Formula	Theory	Remark	Activation energy for migration of interstitial F along [001] [eV]	Activation energy for migration of interstitial F along [1-30] [eV]
fluorine migration along a Σ5 [001](310) symmetric tilt grain boundary of bcc-Mo	DFT (PBEsol)	the same calculation in r2SCAN missed its lab check	0.76	0.76